First-principles data

Formula & Case & Method & Remark & Base-10 logarithm of the uptake rate on Ru(0001) relative to HfO2 at 150 °C \\
\hline
pair of bare Ru(0001) and, as its reference, amorphous HfO2 with 6.7 OH/nm² & initial uptake of HfCl4 after the inhibitor trimethoxy(propyl)silane (100 Pa; a layer with a one-molecule gap in each cell wherever it stays), at 10 Pa precursor & transition-state theory on r2SCAN+rVV10 (no better than guessing on published processes) & this method missed its lab check on sticking probabilities; first steps on ideal surfaces, not a film's selectivity; one patch of a glass that a learned potential made; this approach missed its lab check on selectivity; uptake on Ru(0001) may be too high & 0.0 \\